r2SCAN+rVV10 gives PbSrSiS4 (P2_1/m, monoclinic) an effective mass of holes in the b direction of 0.85 m0, a hole mass 6° off [101] of 1.5 m0 and a hole mass 20° off [10−1] of 7.0 m0.
r2SCAN+rVV10 gives ordered Cs2Rb0.5K0.5As (P-6m2, hexagonal) an ab-plane hole mass of 2.4 m0 and a hole eff. mass (c direction) of 2.8 m0.
r2SCAN+rVV10 gives SmPm2Cs3Te6 (C2/m, monoclinic) an effective mass of holes in the b direction of 0.39 m0, a hole effective mass along the a axis of 0.39 m0 and an effective hole mass along the ab-plane normal of 2.5 m0.
r2SCAN+rVV10 gives C4H6CdClN3O3S (P-1, triclinic) a hole effective mass mh* at 2° from [010] of 1.4 m0 and a hole effective mass mh* at 8° from [100] of 9.4 m0.
r2SCAN+rVV10 gives NdTlS2 (R-3m, rhombohedral) an ab-plane hole mass of 0.50 m0 and a hole eff. mass (c direction) of 0.23 m0.
r2SCAN gives strontium plutonate (SrPuO3) (Pnma, orthorhombic) a hole effective mass along the a axis of 2.1 m0, a hole eff. mass (c direction) of 2.5 m0 and an effective mass of holes in the b direction of 6.8 m0.
r2SCAN+rVV10 gives RbSbH2Br8 (P-1, triclinic) a hole mass 3° off [1−10] of 1.3 m0, a [110] hole mass of 3.5 m0 and a hole eff. mass (3° from ab-plane normal) of 15 m0.
r2SCAN predicts that Sm2OSeF2 (P63/m) has an ab-plane hole mass of 14 m0 and a hole eff. mass (c direction) of 1.1 m0.
r2SCAN+U predicts that VMoF6 (R-3) has an ab-plane hole mass of 7.4 m0 and a hole eff. mass (c direction) of 5.9 m0.
r2SCAN+U+rVV10 gives chromium tetrafluoride (CrF4) (P2_1/c, monoclinic) a hole effective mass mh* at 9° from [001] of 12 m0, an effective mass of holes in the b direction of 18 m0 and a m* of holes at 9° from the normal to (100) of 38 m0.
r2SCAN predicts that BaBr2·2H2O (C2/c, monoclinic) has a hole eff. mass (c direction) of 2.0 m0, an effective mass of holes in the b direction of 2.4 m0 and a mh* (⊥ bc plane) of 8.0 m0.
r2SCAN+rVV10 gives ordered Cs1.5K0.5PoO3 (P-3m1, trigonal) an ab-plane hole mass of 18 m0 and a hole eff. mass (c direction) of 3.0 m0.